Computed values

NbSi [P213, cubic], neutral interstitial H atom (H_i), 32-site supercell / DFT (LDA) / D(E) averaged from about 0.4 eV below to about 0.4 eV above EF: 0.474 states/eV per atom